Calculated properties

With PBEsol, we obtain for cubic SnAuMgLi [F-43m, no. 216] (at the lattice parameters of LiMgPdSn) a DOS within ~0.2 eV of E_F of 0.147 states/eV per atom, a shear modulus (VRH average) of 29.81 GPa, a modulus of elasticity (Hill average) of 81.58 GPa, an elastic constant C11 of 113.3 GPa, an elastic constant C12 of 98.53 GPa and an elastic constant C44 of 67.98 GPa.
Calculations on orthorhombic Ti2ZrHfO8 [Pmm2, no. 25] (+4.5% [001]/[010] shear strain) with PBE yield an electron effective mass of 0.75 m_0.
Calculations on MnFePt3Ni3 [P-4m2] (+3% biaxial strain in the (001) plane) with MACE-MPA-0 (machine-learned potential) yield a volume of 13.7 Å3/atom.
Calculations on cubic Li3Ge [Fm-3m, no. 225] with PBEsol yield a Fermi velocity averaged over the Fermi surface of 7.685 10⁵ m/s.
With PBEsol, we obtain for tetragonal InFeGdO4 [I4mm, no. 107] a volume of 12.2 Å3/atom.
Calculations on tetragonal YAgCs2F6 [P4/mmm, no. 123] (P4/mmm chemical order, 33% hetero-pairs) with PBE yield an energy relative to the Fm-3m ordering of 43.29 meV/atom.
With RPBE, we obtain for tetragonal Ba2SbF [P4/mmm, no. 123] a ΔE_f of -2.19 eV/atom.
Calculations on a two-dimensional crystal of Bi2SSeTe (under an in-plane biaxial strain of +0.75%) with PBEsol yield a lowest optical-branch frequency at the BZ center (negative for an imaginary mode) of 42.50 cm^-1.
Calculations on trigonal InBNAs [P3m1, no. 156] (at p = 0.5 GPa) with rev-vdW-DF2 yield a DOS within ~0.2 eV of E_F of 0.382 states/eV per atom.
Calculations on AlB3N4 [Pm] (-1% uniaxial strain along [100]) with rev-vdW-DF2 yield an elastic strain energy of 1.015 meV/atom and a uniaxial stress (tension positive) of -3.958 GPa.
Calculations on orthorhombic NbTaTiN3 [Imm2, no. 44] with r2SCAN yield a DOS within ~0.2 eV of E_F of 0.383 states/eV per atom.
With PET-OMat-S (machine-learned potential), we obtain for MgZnSSe [P3m1] (+2% biaxial strain in the (0001) plane) a volume of 24.1 Å3/atom.
Calculations on YVO4 [I41/amd] (+1.5% uniaxial strain along [110]) with PBEsol yield a ⟨ε_⊥⟩ of -0.620 %.
Calculations on tetragonal ZnHgMg2O4 [P4mm, no. 99] with MACE-MPA-0 (machine-learned potential) (remark: without LO-TO splitting) yield a maximum zone-center phonon frequency (no LO-TO splitting) of 524 cm^-1.
With MACE-MPA-0 (machine-learned potential), we obtain for cubic BiPtLa [F-43m, no. 216] (at the lattice parameters of DyPtBi) a B_0 of 136 GPa.
Calculations on triclinic Ga4PAsSb2 [P1, no. 1] (under uniaxial strain of +1.5% in the [100] direction) with PBE yield an elastic strain energy of 1.556 meV/atom and a uniaxial stress (tension positive) of 1.334 GPa.